According to PBEsol+U, the (001) face of tetragonal Na4UO5 in I4/m (film thickness 9.2 Å) has an ionisation energy of 4.1 eV. According to rSCAN, the (100) face of monoclinic CaBiS2Br in C2/m (film thickness 13.2 Å) has an ionisation energy of 5.9 eV. According to GGA-PBEsol, the (110) face of tetragonal Mg3BN3 in P4/mmm (film thickness 6.5 Å) has an ionisation energy of 3.9 eV. According to r2SCAN+rVV10, a 2D sheet of rhombohedral PtSe2 in R-3m (3 layers thick) has an ionisation energy of 5.3 eV. At the HISS level, the (100) surface of Sr5SSe4 in I4/mmm (4.4 Å film) shows an ionisation energy of 5.4 eV. According to r²SCAN, the (010) face of wolframite-type GaNbO4 (film thickness 5.6 Å) (remark: doubtful: the cells may differ in a second way, such as a distortion that only some of them made, so their differences needn't come from the stated change) has an ionisation energy of 7.8 eV. At the HSEsol level, the (110) face of triclinic CsTiSeS2 in P-1 (film thickness 3.4 Å) (remark: doubtful: the k-mesh, or the interpolation on it, may be too coarse) shows an ionisation energy of 3.7 eV. According to GGA-PBEsol, the (10-11) face of trigonal BaV2F6 in P-31m (film thickness 14.3 Å) (remark: not the ground state) has an ionisation energy of 2.5 eV. According to HISS, a sheet of Mn2GeBr6 in C2/m (2 layers) has an ionisation energy of 7.2 eV. According to HSE, the (100) face of tetragonal BaLaFeO4 in I4mm (film thickness 7.5 Å) has an ionisation energy of 4.3 eV. According to HSEsol+SOC, the (100) face of orthorhombic PbO2 in Pnma (film thickness 16.3 Å) has an ionisation energy of 7.9 eV. At the PBEsol+D3(BJ) level, a sheet of SbSeCl in P21/m (3 layers) shows an ionisation energy of 6.0 eV. According to r2SCAN+rVV10, the (100) surface of Ta2VO6 in P42/mnm (9.5 Å film) (remark: not the ground state) has an ionisation energy of 5.2 eV. According to r2SCAN+rVV10, a 2D sheet of trigonal Ca2MnI6 in P-31m (2 layers thick) has an ionisation energy of 6.4 eV. At the r²SCAN level, the (100) surface of InGa4Sb5 in Imm2 (8.8 Å film) shows an ionisation energy of 4.8 eV. At the GGA-PBEsol level, the (100) face of orthorhombic Cs2RbI3 in Immm (film thickness 8.0 Å) shows an ionisation energy of 5.0 eV.